Calculated properties

HSE06 predicts that an Au_{Ti} center in rhombohedral barium metatitanate has an emission width at 300 K (hole capture at charge -2) of 0.69 eV.